Formula	Space group	Method	Remark	Alloy formation enthalpy from the P-3m1 parent compounds SnHgS2 and SnPbS2 [meV atom⁻¹]
Sn3Hg2PbS6	P-31m	LDA (VWN)	doubtful: it includes the strain energy of another functional's geometry	14.63
Sn3HgPb2S6	P-31m	DFT (PBEsol)	doubtful: the cell and its end members may not have kept one structure	22.31